Calculated properties

C12H16AgBF4N4O2 (P-4) by r2SCAN+rVV10 and r2SCAN → stiffness coefficient c11 19.8 GPa, stiffness coefficient c12 11.4 GPa, stiffness coefficient c13 14.1 GPa, stiffness coefficient c33 19.3 GPa, stiffness coefficient c44 10.0 GPa, stiffness coefficient c66 6.1 GPa
Ga2AlAsSe3 (Cm) by r2SCAN+rVV10 and r2SCAN → stiffness coefficient c46 5.4 GPa